DFT results

AuSiAs (F-43m)
functional: MACE-MPA-0 (machine-learned potential)
stiffness matrix element C11: 97.00 GPa
stiffness matrix element C12: 84.76 GPa
stiffness matrix element C44: -12.18 GPa

AgNaO (P4/nmm)
functional: PBE
lowest zone-center optical phonon frequency (negative if imaginary): -138.9 cm^-1

B2 CoTi (Pm-3m)
functional: r2SCAN
near-Fermi-level density of states (DOS, window half-width ≈ 0.2 eV): 0.618 states/eV per atom
average electron speed at the Fermi level: 4.113 10⁵ m/s
spin polarisation in the vicinity of the Fermi level: 65.93 %
largest local magnetic moment (spin contribution): 1.371 Bohr magnetons

1T-PtTe₂
functional: vdW-DF-cx
remark: doubtful
average electron speed at the Fermi level: 5.780 10⁵ m/s

B20 CoGe (P213), at 15 GPa
functional: LDA
average volume per atom: 10.8 Å^3/atom

MgZnSSe (R3m)
functional: PET-OMAD-S (machine-learned potential)
stiffness matrix element C44: 34.85 GPa

Zn₄S₂SeTe (P3m1), +4.5% strain along [0001], no Poisson relaxation
functional: PBE+D3
computed E_g: 0.27 eV

ordered In₀.₅Ga₀.₅N (P3m1), +2.4% [0001]/[1-100] shear strain
functional: LDA
lowest zone-center optical phonon frequency (negative if imaginary): 105.9 cm^-1